Simulation summary

With DFT (PBEsol), we obtain for Ga<sub>2</sub>SeS [P2/m, No. 10] an effective mass of electrons of 0.36 mₑ.

With optB86b-vdW, we obtain for Nb3Ru4In [R-3m] (+1.5% biaxial strain in the (0001) plane) a calculated energy gap of 0.00 eV.